formula, space group, system, experimental value, functional, result
triclinic La6Sb2AsTe3, P-1, "neutral As-on-Sb antisite, 36-atom cell", -, DFT (r2SCAN), electronic density of states near the Fermi level (within about 0.4 eV) 0.444 states/eV per atom
rhombohedral CdS, R3m, -, CdS (phase not stated): band gap = 2.5 eV (macroscopic crystal), hybrid DFT (HSE06), calculated energy gap 2.1 eV
tetragonal In2GeS, I-42d, "(110) surface, 6.3 Å film", -, hybrid DFT (HSE06), calculated E_g^dir 1.025 eV
monoclinic ordered Ga0.25Al0.75Sb, Cc, "neutral Sb monovacancy (site 4 of 4), 32-atom cell, from the pure elements", -, DFT (r2SCAN), E_form 3.8 eV
cubic Pt12SnPb3, Im-3m, -, -, PET-OMAD-S (machine-learned potential), formation energy -0.2 eV/atom
orthorhombic Ca2Ni2GaC, Immm, -, -, DFT (r2SCAN), cell volume per atom 18 Å3/atom
orthorhombic Ta6NbMo, Cmmm, "neutral Nb-on-Mo antisite, 32-atom cell, from the pure elements", -, DFT (r2SCAN), E_form 0.3 eV
monoclinic Na2Sb2Se3S, Pm, -, -, CAM-B3LYP, calculated energy gap 3.7 eV